Calculated properties

two-layer PtSSe on PtS$_2$ heterostructure in the AbC CaB stacking, with Se-Pt-S sequence from the bottom in the top layer, sites lettered from the bottom, anions in capitals, strained to a common lattice by rev-vdW-DF2 (remark: not checked against measurements; sensitive to the choice of valence shells) → E$_{rel}$ (reference: AbC AbC stacking) 108.49 meV per unit cell, spacing of the atomic planes bounding the van der Waals gap 3.667 Å
amorphous HfO$_2$ on an amorphous In$_3$GaZn$_2$O$_8$ substrate, O vacancy with added 2 H (charge +2; 0.4 Å into the amorphous In3GaZn2O8 from the interface; nearest its centre are H at 1.3 Å, O at 1.8 Å and Ga at 1.9 Å) in a stack by PBEsol on HSE06 geometries (remark: atoms' shifts narrowly missed their lab check; one small model of the interface) → defect-induced O 1s BE shift in the initial-state approximation (one atom, 4.9 Å from the defect center) 0.39 eV
hydroxylated (101) face of α-cristobalite SiO$_2$ with 4.9 OH nm⁻² present as single silanols, band of the symmetric O-H stretch of hydrogen-bonded OH2 bonded to La (one mode per cell) at the reacting site before the step La-O-H* + HfCl4 → La-O-HfCl3* + HCl (earlier: LaCp3 binds at O-H and loses Cp as CpH, then H2O replaces the grafted group's Cp with OH, releasing CpH (twice)), 1.6 nm² cell by rev-vdW-DF2 (remark: other bonds also changed, which the equation doesn't show) → mean internuclear distance r of the bonds taking part in the stretch 0.984 Å
Si$_2$Cl$_6$(ads) → SiCl$_2$SiCl$_3$(ads) + Cl(ads) on Si-terminated PtSi(011), axes b < a < c, at an F precoverage of 5.1 nm⁻², 1.58 nm² cell by harmonic transition-state theory on optB88-vdW//rev-vdW-DF2 (remark: the same calculation in rev-vdW-DF2 missed its lab check on clean surfaces' barriers; the layer rearranges into a higher form than its reference, and a lower one may exist; may be too fast, as any rise to the separated fragments isn't counted) → decadic logarithm of the forward rate coefficient in s⁻¹ at 200 °C -16.5, decadic logarithm of the forward rate coefficient in s⁻¹ at 300 °C -11.5, decadic logarithm of the forward rate coefficient in s⁻¹ at 400 °C -8.0, log10 of the probability of reaction per impinging gas molecule at 300 °C, provided the layer does not block it -23.6
bare Mo(110), band of the Mo-F stretch of F bonded to Mo and W (4 modes per cell) at the reacting site after the step WF6 → WF5* + F*, 1.1 nm² cell by DFT (PBEsol) (remark: not checked against measurements; the product may have lower forms) → infrared band strength per cell for out-of-plane polarisation 6.2 km/mol
clean TiN(100) surface, one impact of a neutral 25 eV Xe atom, incident along the normal, on a line that passes 1.08 Å from N at the top and 1.12 Å from Ti 0.2 Å below the top, slab at 0 K, depths below the host's highest atom, negative above it by r2SCAN molecular dynamics (remark: one trajectory, not a mean) → projectile depth d(t = 60.6 fs) -1.07 Å, projectile depth d(t = 102.7 fs) -0.50 Å, projectile depth d(t = 175.7 fs) -1.32 Å, projectile depth d(t = 198.1 fs) -1.98 Å, projectile depth d(t = 216.1 fs) -2.60 Å, projectile depth d(t = 250.6 fs) -3.90 Å
bond scission in Ta(CH$_3$)(NH$_3$)Cl$_2$* to give Ta(NH$_3$)Cl$_2$* and CH$_3$* on the N-terminated ε-TaN(10$\bar{1}$1) slab by r2SCAN+rVV10//rev-vdW-DF2 (remark: the same calculation in rev-vdW-DF2 missed its lab check) → activation energy from the adsorbed reactant 0.63 eV
the reaction Ru(CH2CHCHCH2)(CO)3* → Ru(CH2CHCHCH)(CO)3* + H* on Ru(0001) precovered with 1.9 CH2CHCHCH2 per nm², 1.59 nm² cell by r2SCAN+rVV10//rev-vdW-DF2 (remark: the same calculation in rev-vdW-DF2 missed its lab check on clean surfaces' barriers; a ligand is bound by another atom than usual) → activation energy from the adsorbed reactant 0.29 eV
vacancy on an As site with F incorporated, near the interface of Al$_2$O$_3$ on GaAs(001) with Ga termination, 1.7 Å into the GaAs from interface 1, the upper cation-terminated (001) face of GaAs against Al2O3 by HSE06 hybrid DFT (remark: one site in one model; its depth differs with its charge) → total spin magnetization in charge state 0 0.00 μB, distance from the F atom to its nearest bonded neighbor, Ga, in the 0 charge state 1.914 Å, intrinsic atomic orbital (IAO) partial charge of F in charge state 0 -0.48 e
amorphous indium gallium zinc oxide with an atomic ratio of In:Ga:Zn = 1:4:1, O atom (neighbours Ga at 1.91 Å (which has 5 O), Zn at 2.12 Å (4 O), In at 2.12 Å (5 O), In at 2.37 Å (6 O); 2.41 Å from the defect) at an O vacancy (charge +2; the missing O was bonded to 2 Ga and 1 Zn; nearest metals Ga at 1.9 Å, Zn at 2.1 Å, Ga at 2.6 Å, Ga at 3.4 Å and Ga at 3.4 Å) by r2SCAN ΔSCF (remark: not checked against measurements; a learned potential made the glass; includes a lasting rearrangement of the glass; without the cell's charged background, about 0.2 eV higher per unit of positive charge) → O 1s BE shift vs. mean O BE of the defect-free film -0.11 eV
Ga$_2$O$_3$ (amorphous), O atom (bonded to 3 Ga at 1.89 to 1.94 Å), defect-free, quenched sample 6 by LAK on r2SCAN geometries (remark: such values missed their lab check; a learned potential made the glass) → electric quadrupole coupling constant C_Q of the O-17 nucleus 5.51 MHz
layered hexagonal (held flat) GaN with Mg on 16.7% of the cation sites and Ti on 16.7% of the cation sites, clamped to the wurtzite phase's (0001) plane at 0% biaxial strain, one quasi-random Ga32Mg8Ti8N48 cell by r2SCAN+rVV10 → volume per cation 21.65 Å3, unit-cell c/a ratio 1.485, mean of the two in-plane normal stresses (positive in tension) -21.5 GPa
θ-Al$_2$O$_3$ (C2/m, #12), hafnium–magnesium defect pair (Hf$_{\mathrm{Al}}$–Mg$_{\mathrm{Al}}$), charge -1, spin 1/2, on the Al site with 6 O at a mean 1.93 Å and the Al site with 6 O at a mean 1.93 Å, about C1 symmetry, nucleus: O with 2 Al at 1.75 to 1.82 Å and 1 Hf at 2.05 Å, 2.05 Å from the atom with the most spin by DD-PBE0 on HSE06 geometries → ¹⁷O Fermi contact term -30.9 MHz, uniaxial hyperfine constant b of the oxygen-17 nucleus (A∥ = a + 2b) -8.54 MHz, ¹⁷O C$_Q$ -1.26 MHz, spin density integrated over the atom's Voronoi cell 0.080 electrons
W(110)/amorphous HfO$_2$/W(110) with an excess of 6.2 O atoms nm⁻², O atom (bonded to 2 Hf at 2.10 to 2.25 Å and 2 W at 2.14 to 2.28 Å; 2.9 Å from the defect's centre; 1.7 Å into the amorphous HfO2 from the electrode's outer plane) at interstitial H (1.2 Å outside the electrode's outer plane) in a stack by PBEsol ΔSCF on r2SCAN geometries (remark: atoms' shifts narrowly missed their lab check; one small model of the interface; the stack has a lower, rebuilt form; the oxide's binding energies are probably too high) → O 1s BE (vs. E$_F$, calibrated to one measured line) 531.16 eV
HfO$_2$ (Pca2$_1$, #29), nitrogen on the oxygen site, on the O site with 4 Hf neighbours at a mean 2.18 Å, net spin 1 μB at charge 0 and 0 μB at charge -1, in a metastable form at charge 0 by HSE06 + one-dimensional multiphonon theory (remark: from an extrapolated curve; near or past the s-wave limit, so it only shows fast capture; depends on where the coupling is taken; such values missed their lab check badly, and real capture can be far faster) → direct MPE hole capture cross section at 300 K (initial charge -1) 2.7e-14 cm², direct MPE hole capture cross section at 150 K (initial charge -1) 3.7e-14 cm², direct MPE hole capture cross section at 450 K (initial charge -1) 2.3e-14 cm², direct multiphonon hole capture coefficient at 300 K for the defect in charge state -1 1.7e-07 cm³/s, thermal activation energy of σ$_p$ near 300 K, hole capture by the defect in charge state -1 -0.01 eV
Mg-doped polar orthorhombic (Pca2_1) HfO$_2$ with Mg on 3.12% of cation sites, compensating vacancies on 1.56% and uncompensated vacancies on 3.12% of the O sites, stress-free, one quasi-random Hf31MgO61 cell, single domain, axis 1 the long one and 3 along the polarization as counted from fluorite by DFT-LDA (remark: not checked against measurements) → elastic constant C$_{44}$ 87 GPa, elastic constant C$_{55}$ 90 GPa, elastic constant C$_{66}$ 128 GPa
(Na, Nb) co-substituted perovskite CaTiO$_3$ (4 Na on Ca sites and 4 Nb on Ti sites per 8 formula units), one quasi-random cell, stress-free by HSE06 on r2SCAN+rVV10 geometries (remark: not checked against measurements; the perovskite cell's tilts and polarity may come from its cation order) → E − 0.5 E(perovskite CaTiO$_3$) − 0.5 E(perovskite NaNbO$_3$) 51.6 meV per formula unit
transition state of the gas-phase oxidative addition Ru(CH3)Cp(CO) + CH3OH → RuH(CH3O)(CH3)Cp(CO), singlet path by ωB97X-D3(BJ) → O···H separation in the bond undergoing cleavage 1.52 Å, order of the breaking oxygen-hydrogen bond from Mayer analysis 0.21, Ru-O distance (forming bond) 2.10 Å, MBO of the forming Ru–O bond 0.56, Ru-H distance (forming bond) 1.58 Å, MBO of the forming Ru–H bond 0.66
Ni$_3$Si (Pm$\bar{3}$m, #221), vacancy-assisted aluminum migration, on Ni's site, paired with a vacancy of Ni by optB86b-vdW on r2SCAN geometries (remark: not checked against measurements) → impurity–vacancy binding energy (positive if attractive) 0.10 eV
c-Si, carbon–indium defect pair (C$_{\mathrm{Si}}$–In$_{\mathrm{Si}}$), charge 0, spin 1/2, about Cs symmetry by DD-PBE0 on HSE06 geometries (remark: the cell is far too small for this state) → net unpaired spin on all carbon atoms combined 0.01 electrons, net unpaired spin on all indium atoms combined 0.05 electrons, net unpaired spin on all silicon atoms combined 0.94 electrons
a Ga vacancy with added 3 H near the interface of amorphous Al2O3 on amorphous InGaZnO4, 2.2 Å into the amorphous InGaZnO4 from interface 1 by HSE06 hybrid DFT (remark: one site in one model) → total spin magnetization in charge state +3 1 μB, largest atomic Hirshfeld spin population, on O, charge state +3 0.50 μB
gaseous Al(OH), name: hydroxoaluminium by G0W0@ωB97X-D3(BJ)//ωB97X-D3(BJ) (remark: not checked against measurements) → binding energy of occupied level 2 counted down from the HOMO, degenerate levels counted once 12.2 eV, binding energy of occupied level 3 counted down from the HOMO, degenerate levels counted once 18.2 eV, binding energy of occupied level 4 counted down from the HOMO, degenerate levels counted once 30.5 eV
amorphous Ga-Zn-O with Ga:Zn = 1:1, O atom (neighbours Ga at 1.86 Å (which has 4 O), Ga at 1.87 Å (4 O), Zn at 1.96 Å (4 O)), defect-free, quenched sample 1, 1 eV broadening, energy scale calibrated to ZnO's measured peak by r2SCAN with a full core hole (remark: not checked against measurements; a learned potential made the glass) → peak absorption cross section at the oxygen K edge (1st peak out of 2) 1.28 Mb, σ$_{peak}$ (O K-edge, 2nd of 2 peaks) 0.75 Mb
zinc-blende ZnSe (F-43m), P on Se's site, net spin 0 μB at charge +1 and 1 μB at charge 0 by HSE06 hybrid DFT → ΔQ (+1/0) 13.04 amu^½ Å, maximum displacement of any atom between the q = +1 and q = 0 geometries 0.83 Å